HSE06 hybrid DFT gives a strontium-on-hafnium substitution adjacent to a tungsten-on-hafnium substitution (SrHf–WHf) in ZrHfO4 (space group No. 7) (ordered alloy, lowest-energy configuration for each charge state) (remark: not checked against measurements) a lowest eigenvalue of the elastic dipole tensor in charge state 0 (positive for lattice expansion) of 8.8 eV, a P_2 (q = 0), elastic dipole tensor eigenvalue with P_1 ≤ P_2 ≤ P_3 (positive for expansion) of 13.3 eV and a P_1 in the 0 charge state (elastic dipole principal values ordered P_1 ≥ P_2 ≥ P_3, positive for dilatation of the crystal) of 16.1 eV.
r2SCAN+rVV10 gives Ge(100)-(2×1), with one H on each dimer atom, after adsorbing 0.8 HCl per nm² (1.28 nm² cell) (remark: a rebuilt layer, which a real surface needn't reach) a number of cleaved back bonds in the supercell of 1.
rev-vdW-DF2 predicts that NH2* on Al/Cu-terminated θ-CuAl2(101) (slab area 1.41 × 10⁻¹⁴ cm² per cell) (remark: not checked against measurements) has a mean reaction energy per adsorbate for forming the adlayer from NH3(g) and H2(g), at 0.7 nm⁻² of -0.94 eV and a mean reaction energy per adsorbate for forming the adlayer from NH3(g) and H2(g), at 7.1 nm⁻² of -0.76 eV.
HSE06 hybrid DFT gives a near-interface V_O for SiO2 on polar 4H-SiC faces, model 3 (C-face (000-1) 4H-SiC/a-SiO2 interface 2, site 2.3 Å into the SiO2, bonded to 2 Si) (remark: one site in one model; one charge is only metastable; this method missed its lab check; includes rebonding) a ΔQ = (Σ m_i ΔR_i²)^½ between charge states +2 and 0 of 9.2 amu^½ Å.
r2SCAN meta-GGA predicts that an O atom (bonded to 2 Ga and 1 Zn; 3.56 Å from the defect) at an O vacancy holding two H (charge +2; as one H on metal and a hydroxyl; the missing O was bonded to 1 Ga and 3 Zn; nearest metals Ga at 1.6 Å, Zn at 2.1 Å, Zn at 2.1 Å, Zn at 2.6 Å and In at 3.4 Å) in amorphous In-Ga-Zn-O (In:Ga:Zn = 1:3:6) (remark: not checked against measurements; a learned potential made the glass; without the cell's charged background, about 0.2 eV higher per unit of positive charge; with the core hole its sign may differ) has an initial-state O 1s binding energy relative to the average for oxygen in the defect-free film of 0.25 eV and an initial-state oxygen 1s core-electron binding energy minus that of the same atom without the defect of 0.78 eV.
DD-PBE0 on r2SCAN geometries predicts that Pt_i in a-SiCN:H ([H] = 39 at.%) (averaged over the lowest-energy site in each cell) (remark: not checked against measurements; the glass is a bond-switching model) has a transition level ε(0/+2) measured from the VBM of 1.56 eV and a transition level ε(-1/0) measured from the VBM of 4.31 eV.
r2SCAN meta-GGA predicts that an O atom (bonded to 1 In, 1 Ga and 2 Zn; 3.53 Å from the defect) at interstitial H (charge +1; as a hydroxyl; nearest metals Ga at 2.5 Å, In at 2.6 Å, Ga at 2.7 Å, In at 2.9 Å and Ga at 2.9 Å) in amorphous In-Ga-Zn-O (In:Ga:Zn = 2:3:1) (remark: not checked against measurements; a learned potential made the glass; without the cell's charged background, about 0.2 eV higher per unit of positive charge; with the core hole its sign may differ) has an initial-state O 1s binding energy relative to the average for oxygen in the defect-free film of 0.66 eV and an initial-state oxygen 1s core-electron binding energy minus that of the same atom without the defect of 0.04 eV.
r2SCAN+rVV10 gives a loss peak (mostly the symmetric C-H stretch of CH3 bonded to Al and Rh) in the infrared difference spectrum (after less before, reacting groups only, field normal to the surface, 20 cm-1 line width) of the step Cl* + AlMe2* → AlMe2Cl (earlier: AlMe2Cl monomer dissociates at its bond to Cl) on bare rhodium (111) substrate (computational cell 1.0 nm² in area) (remark: such values missed their lab check in r2SCAN+rVV10; the product may have lower forms) a harmonic wavenumber of 2948 cm⁻¹.
HISS predicts that an interstitial N2 molecule in amorphous In-Ga oxide (In:Ga = 1:2) (remark: a learned potential made the glass; not checked against measurements; a lower hop is often missed; one hop doesn't show how mobile it is) has a std. dev. among sites neighboring voids of the lowest single-hop E_a for N2 migration (charge 0) of 0.77 eV.
r2SCAN+rVV10 predicts that the reaction O-H* + O-Zr(OH)3* → (O)2Zr(OH)2* + H2O (condensation; following O-H* + ZrCl4 → O-ZrCl3* + HCl and then O-ZrCl3* + H2O → O-ZrCl2(OH)* + HCl and then O-ZrCl2(OH)* + H2O → O-ZrCl(OH)2* + HCl and then O-ZrCl(OH)2* + H2O → O-Zr(OH)3* + HCl; the grafted Zr is bonded to one O and two OH of the surface) on hydroxylated α-Al2O3 (0001) with a bridging OH density of 15.3 nm⁻² (simulation box cross-sectional area: 1.37 nm2) has a slab HOMO energy vs. vacuum before reaction of -5.91 eV, an energy of the slab's lowest unoccupied state relative to the vacuum level before reaction of -0.87 eV and a change in outward dipole moment per cell from the initial surface to the transition state of -0.08 e Å.
r2SCAN+rVV10 on r2SCAN geometries predicts that the recoil ejection of F from the surface of clean Al(111) + 10.9 F/nm² (outward normal impulse on an outermost fluorine atom bound to 1 surface aluminum atom, 0.83 nm² simulation cell at 0 K) (remark: the same calculation in r2SCAN missed its lab check on differences between elements' cohesive energies) has a rigid dissociation energy for loss of neutral F (no atoms relaxed) of 7.06 eV.
ωB97M-V/SMD//B3LYP-D4 gives the aqueous cleavage of the Si-O bond of Si(NH2)2(OH)-OSiH3 (a cluster model of silicon oxynitride) by H2PO4⁻ (3 further explicit waters, etchant at 1 mol/L, associative path) (remark: this method missed its lab check; probably overstates the barrier, as another protonated group would leave first) a free energy of activation ΔG_act (25 °C, max. rise from reactants or any prior minimum, even off-path) of 60.1 kJ/mol and a lg(k/s⁻¹) per bond from Eyring theory at 25 °C and c(etchant) = 1 mol/L of 2.3.
HSE06-D3(BJ)//r2SCAN+rVV10 gives the reaction Cl* + H* → HCl(g) (recombinative desorption) at the two atoms of the upper terrace's last dimer (Si-Cl and Ge-H) on otherwise H-covered Si(001)-2×1 with rebonded SB steps (4.73 nm² cell) (remark: r2SCAN+rVV10 missed its lab check on barriers; no saddle was found) an activation energy barrier (E_a) of 2.61 eV.
r2SCAN+rVV10 predicts that the band of the O-H stretch of hydrogen-bonded OH bonded to Si (one mode per cell) at the reacting site after the step O-H* + Hf(NEt2)4 → O-Hf(NEt2)3* + HNEt2 on OH-terminated α-cristobalite SiO2(101) with 4.9 single Si-OH groups per nm² (computational cell 1.6 nm² in area) (remark: such values missed their lab check in r2SCAN+rVV10; the product may have lower forms) has a harmonic wavenumber of 2632 cm⁻¹ and a harmonic frequency with H replaced by D of 1937 cm⁻¹.
HSE06-D3//r2SCAN+rVV10 predicts that W(NtBu)2(NMe2)2 adsorbed on a free monolayer of MoS2, with one top S in 16 missing (non-dissociative adsorption, θ = 0.72 nm⁻²) (remark: not checked against measurements; the gap nearly closes, so it's sensitive to the cell and method) has an energy of adsorption, negative when adsorption is favorable of -1.28 eV.
HSE06 hybrid DFT predicts that monoclinic (P21/c) HfO2 with Ag on 6.25% of the cation sites and compensating vacancies on 4.69% of the O sites (stress-free, one quasi-random Hf30Ag2O61 cell) (remark: not checked against measurements) has a computed E_gap (counting any defect levels) of 3.9 eV.
r2SCAN meta-GGA predicts that lead-doped InP (F-43m) with a dopant concentration of 3.1×10²⁰ atoms/cm³ (1.56% of the indium replaced) (periodically repeated neutral dopants, r2SCAN+rVV10 lattice constants of the pristine host, site symmetry -43m) (remark: not checked against measurements) has an average Pb nearest-neighbor distance of 2.697 Å, an off-centre displacement of lead of 0.00 Å, a total magnetization per dopant atom of 0.92 μB and an average nearest-neighbor distance of the replaced atom in the undoped crystal of 2.549 Å.
r2SCAN+rVV10 on rescaled r2SCAN geometries predicts that O trapped at a vacancy of N in NbN (space group P-6m2) (O next to 6 Nb and 2 N, including the vacancy's formation, O taken from O2 gas, removed N referred to the pure element) (remark: not checked against measurements) has an energy of solution ΔE_sol (ZPE not included) of -1.36 eV and an energy of solution corrected for zero-point vibrations using r2SCAN frequencies of -1.32 eV.
r2SCAN+rVV10 gives the reaction O-H* + O-BCl2* → (O)2BCl* + HCl (later ligand exchange; following O-H* + BCl3 → O-BCl2* + HCl; the grafted B is bonded to two O of the surface) on hydroxylated monoclinic HfO2 (001) with a bridging OH density of 7.6 nm⁻² (simulation box cross-sectional area: 1.06 nm2) (remark: not checked against measurements; the initial surface has a lower form) an energy of reaction including desorption of the gaseous product of 1.30 eV and a reaction energy to the separated products, at the best site found of 0.68 eV.
r2SCAN with half a core hole predicts that an O atom (neighbours Ga at 1.91 Å (which has 5 O), In at 2.06 Å (6 O), In at 2.14 Å (6 O)) in indium gallium oxide (amorphous, 2 In per 1 Ga) (pristine, quenched model 7, 1 eV broadening, energies calibrated against the measured ZnO peak) (remark: such values missed their lab check; a learned potential made the glass) has an O K-edge absorption onset at a cross section of 0.25 Mb of 531.78 eV, a spectral centroid E_c of the oxygen K-edge absorption in the range 528 to 548 eV of 538.73 eV, an energy position of peak 1 of 3 in the O K-edge X-ray absorption near-edge structure of 533.8 eV, a position of the 2nd of 3 oxygen K-edge absorption peaks of 535.8 eV and an energy of the 3rd of 3 absorption maxima at the oxygen K edge of 540.1 eV.
ωB97X-D3(BJ) gives the homogeneous gas reaction in which PtHCl(CO)2 and AlH3 swap ligands to yield PtH2(CO)2 and AlH2Cl a Pt-H distance (new bond, first product) of 1.60 Å, a Mayer bond index for the Pt-H bond formed in the first product of 0.85, a net atomic charge of Pt in the first product by Hirshfeld partitioning of 0.11 e, a distance between the newly bonded Al and Cl atoms in the second product of 2.10 Å, an Al-Cl Mayer BO (bond formed, product 2) of 1.18 and a Hirshfeld atomic charge of Al in the second reaction product of 0.52 e.
ωB97M-V//r2SCAN+rVV10 predicts that SiMe3Cl adsorbed on hydroxylated monoclinic ZrO2(001), with 7.5 bridging OH per nm² (coverage 0.93 per nm², reacted: split into SiC3H9 (on O) and Cl (on Zr), 1 Si-Cl bond opened) (remark: not checked against measurements; other products may be lower) has a reactive adsorption energy from the gas (negative if exothermic) of -1.45 eV.
harmonic transition-state theory on optB88-vdW//rev-vdW-DF2 gives the reaction AlI3* → AlI2* + I* on Al-terminated γ-TiAl(110) precovered with 8.8 Cl per nm² (slab area 1.37 × 10⁻¹⁴ cm² per cell) (remark: the same calculation in rev-vdW-DF2 missed its lab check on clean surfaces' barriers; the surface itself rearranges; the layer rearranges into a higher form than its reference, and a lower one may exist; the layer has a lower arrangement that the search missed; the search may have missed a lower arrangement of the layer; may include a further rebuilding of the surface; the layer is metastable; may be too fast, as any rise to the separated fragments isn't counted) a base-10 logarithm of the forward reaction rate constant in s⁻¹ at 200 °C of 6.4, a base-10 logarithm of the forward reaction rate constant in s⁻¹ at 300 °C of 7.5 and a base-10 logarithm of the forward reaction rate constant in s⁻¹ at 400 °C of 8.2.
r2SCAN meta-GGA predicts that a scandium-on-silicon substitution (ScSi) in Pd2Si (space group No. 189) (most favorable crystallographically distinct site, rich conditions limited only by the pure elements or spontaneous vacancies, no other intermetallics or compounds included) (remark: not checked against measurements) has a solution energy of Sc under Pd-rich conditions, relative to bulk Sc of -2.43 eV and a solution energy of Sc under Si-rich conditions, relative to bulk Sc of -0.35 eV.
r2SCAN meta-GGA gives Pt diffusion along the Σ11 (113)[1-10] symmetric tilt grain boundary in fcc Ir (remark: this method missed its lab check) an activation energy for migration of the Pt–vacancy pair on Ir sites along [1-10] of 1.37 eV and an activation energy for migration of the Pt–vacancy pair on Ir sites along [33-2] of 2.44 eV.
r2SCAN meta-GGA gives phosphorus substituted for silicon at the coincidence interface joining the silicon-terminated (111) faces of CoSi2 and 3C-SiC (substituting for Si 1.0 Å from the interface plane, one solute atom per 1.10 nm², matched at 9:13 surface cells, rotated by 13.9°, SiC strained by 1.5% and 1.5%) (remark: not checked against measurements; an idealized interface, with no sites tried inside the SiC) a solute segregation energy, referenced to a substitutional site in bulk CoSi2 (negative values favour segregation) of -0.66 eV.
RPBE on rescaled PBEsol geometries predicts that a freestanding 0.79-nm-thick (0001)-oriented thin film of Co (space group No. 194) (4 atomic planes, ordered array of 9.6 H adatoms per nm² on the upper surface, at 300 K, current flow in the [11-20] direction) (remark: not checked against measurements) has a Sharvin conductance per width G_Sh/W at a Fermi-level offset of -0.2 eV of 9.20 G₀/nm, a Sharvin conductance per width G_Sh/W at a Fermi-level offset of -0.1 eV of 9.07 G₀/nm, a Sharvin conductance per width G_Sh/W at a Fermi-level offset of +0.1 eV of 10.8 G₀/nm and a Sharvin conductance per width G_Sh/W at a Fermi-level offset of +0.2 eV of 11.5 G₀/nm.
r2SCAN meta-GGA gives a fluorine-on-oxygen substitution adjacent to a zirconium-on-yttrium substitution (FO–ZrY) in cubic Y2O3 (lowest-energy configuration for each charge state) (remark: not checked against measurements) a transition level ε(0/+1) measured from the VBM of 3.99 eV, a linear pressure coefficient of ε(+1/0) − E_VBM of 19 meV/GPa and a pressure coefficient of the (+1/0) transition level relative to the conduction band, as depth below the CBM of 8 meV/GPa.
DFT (PBEsol) gives diffusion of the pair of substitutional Mg and a vacancy on Si sites along the (110) twin boundary in MnP-type NiSi (remark: not checked against measurements) a ΔE_seg (reference: same defect in bulk NiSi, negative = segregation favored) of -1.24 eV.
r2SCAN meta-GGA predicts that a Ga atom (bonded to 4 O; 2.64 Å from the defect) at interstitial H (charge -1; as a hydroxyl; nearest metals Ga at 2.4 Å, Ga at 2.6 Å, Zn at 2.7 Å, Ga at 3.0 Å and Ga at 3.2 Å) in gallium zinc oxide (amorphous, 5 Ga per 1 Zn) (remark: not checked against measurements; a learned potential made the glass; metals trap two of the electrons; includes a lasting rearrangement of the glass; without the cell's charged background, about 0.2 eV higher per unit of positive charge; with the core hole its sign may differ) has an initial-state Ga 1s binding energy relative to the average for gallium in the defect-free film of 0.17 eV and an initial-state gallium 1s core-electron binding energy minus that of the same atom without the defect of 0.10 eV.
r2SCAN molecular dynamics gives one impact of a neutral 50 eV Ar atom on partially F-substituted H–Si(111), one H per top Si atom before 5.2 H→F exchanges per nm² (normally incident, aimed 1.28 Å from F at height 1.6 Å and 1.25 Å from Si at depth 0.1 Å, substrate temperature 0 K, depths relative to the highest substrate atom, negative above it) (remark: one trajectory, not a mean) a projectile kinetic energy at 27.3 fs of 34.71 eV, a projectile kinetic energy at 32.3 fs of 30.95 eV, a projectile kinetic energy at 60.4 fs of 11.93 eV, a projectile kinetic energy at 130.7 fs of 1.56 eV, a projectile kinetic energy at 351.2 fs of 0.25 eV and a projectile kinetic energy at 553.8 fs of 0.17 eV.
transition-state theory on rev-vdW-DF2 on r2SCAN+rVV10 geometries gives one CH4 molecule in GeSe2 in non-crystalline form (remark: not checked against measurements; a learned potential made the glass; uncertain by an order of magnitude or more; a real film may be far more permeable; in some cells the gas only turns or shifts at the saddle, or the barrier is only a lower bound for its path, or a lower path may be missing) a log₁₀[P/(mol m⁻¹ s⁻¹ Pa⁻¹)] for the dilute gas at 25 °C, 5-cell median of -30.6, a log₁₀[P/(mol m⁻¹ s⁻¹ Pa⁻¹)] for the dilute gas at 200 °C, 5-cell median of -24.7 and a log₁₀[P/(mol m⁻¹ s⁻¹ Pa⁻¹)] for the dilute gas at 400 °C, 5-cell median of -21.6.